Au (Fm-3m), Al substituting for Au, 1 in 27 / GGA-PBEsol (remark: doubtful) / density of states within about 0.4 eV of the Fermi level: 0.253 states/eV per atom
intermetallic Ti2Rh (I4/mcm), Ag-on-Rh substitution (Ag_Rh), with 25% silver / DFT-LDA / density of states within about 0.4 eV of the Fermi level: 1.589 states/eV per atom
VTiSi2 (Pmmm) / GGA-PBE / density of states within about 0.4 eV of the Fermi level: 0.707 states/eV per atom
NbMoS2Se2 (P-6m2), Sb-on-Mo substitution (Sb_Mo), substitution level 1/4 / optB88-vdW (remark: doubtful: the cells may differ in a second way, such as a distortion that only some of them made, so their differences needn't come from the stated change) / density of states within about 0.4 eV of the Fermi level: 0.554 states/eV per atom
Pt5S7Se3 (P3m1), Fe-on-Pt substitution (Fe_Pt) (site 1 of 5), with 20% iron / rev-vdW-DF2 / density of states within about 0.4 eV of the Fermi level: 0.350 states/eV per atom / spin polarisation near the Fermi level: -43.43 % / net spin moment of the cell: 1.412 μB / largest spin moment on one atom: 1.381 μB
Cu2S (cuprous sulfide) (I41/amd) / GGA-PBEsol / density of states within about 0.4 eV of the Fermi level: 0.090 states/eV per atom
TiPt3SSe7 (Pm), neutral antisite S on the Pt sublattice (S_Pt) (next to 2 S and 4 Se), calculated in a cell of 24 atoms / GGA-PBE (remark: doubtful: the average over energy may be far from the value at the Fermi level itself, and can even change the other way) / density of states within about 0.4 eV of the Fermi level: 0.246 states/eV per atom
Zr2S3Te (P3m1), P-on-S substitution (P_S) (site 1 of 3), ε_biaxial = +3%, strain plane (0001) in the ordered-cell basis, P doping level 8.33% / DFT-LDA / density of states within about 0.4 eV of the Fermi level: 0.417 states/eV per atom
Hf2ZrNb2S10 (hafnium zirconium niobium sulfide) (Cm) / DFT-LDA / density of states within about 0.4 eV of the Fermi level: 0.311 states/eV per atom
SrAuSi3 (I4mm), Al substituting for Si (5-fold site), 1 in 15 / GGA-PBEsol / density of states within about 0.4 eV of the Fermi level: 0.282 states/eV per atom
Janus PtSSe (P3m1), neutral S interstitial (S_i), calculated in a cell of 27 atoms / GGA-PBE / density of states within about 0.4 eV of the Fermi level: 0.279 states/eV per atom
HfTaCN (R3m), neutral vacant N site (Va_N), calculated in a cell of 28 atoms / GGA-PBE / density of states within about 0.4 eV of the Fermi level: 0.315 states/eV per atom
intermetallic AgIn (P-6m2) / PW91 / density of states within about 0.4 eV of the Fermi level: 0.319 states/eV per atom
MoVSTe3 (P3m1), neutral Mo-on-V antisite, 24-atom cell / PBE+D3(BJ) / density of states within about 0.4 eV of the Fermi level: 0.415 states/eV per atom / spin polarisation near the Fermi level: -16.58 % / net spin moment of the cell: 1.344 μB / largest spin moment on one atom: 0.419 μB
face-centered cubic aluminum, In substitutional (In_Al), with 6.25% indium / GGA-PBE / density of states within about 0.4 eV of the Fermi level: 0.400 states/eV per atom
Sn2GeSi (P3m1), Ga-on-Si substitution (Ga_Si) (next to 1 Si and 3 Sn), with 12.5% gallium / GGA-PBE / density of states within about 0.4 eV of the Fermi level: 0.149 states/eV per atom
ZrTi2N3 (zirconium titanium nitride) (P-3m1) / PW91 / density of states within about 0.4 eV of the Fermi level: 0.373 states/eV per atom
Hf2SSe2Te (P3m1), neutral antisite S on the Te sublattice (S_Te), calculated in a cell of 24 atoms / optB88-vdW / density of states within about 0.4 eV of the Fermi level: 0.344 states/eV per atom
γ-MoC (P-6m2) / GGA-PBE / density of states within about 0.4 eV of the Fermi level: 0.228 states/eV per atom
LiFeP (P4/nmm), Cr substituting for Fe, 25% Cr / TPSS / density of states within about 0.4 eV of the Fermi level: 0.598 states/eV per atom / spin polarisation near the Fermi level: -26.95 % / net spin moment of the cell: 2.303 μB / largest spin moment on one atom: 0.798 μB
SnGe2 (P3m1) / r2SCAN meta-GGA / density of states within about 0.4 eV of the Fermi level: 0.056 states/eV per atom
GeSi7 (R3), Bi-on-Ge substitution (Bi_Ge), substitution level 1/4 / GFN1-xTB (tight binding) / density of states within about 0.4 eV of the Fermi level: 0.232 states/eV per atom
CaNiH3 (Pm-3m) / GGA-PBEsol / density of states within about 0.4 eV of the Fermi level: 0.167 states/eV per atom
intermetallic Ag3Zn (Pm-3m) / GGA-PBE / density of states within about 0.4 eV of the Fermi level: 0.276 states/eV per atom